According to derived from HSE06, and from the study of self-trapping (r2SCAN, with the carrier's self-interaction removed), orthorhombic cesium pertechnetate (Pnma, orthorhombic) has a calculated band gap E_g less the depth of the STH state of 2.67 eV.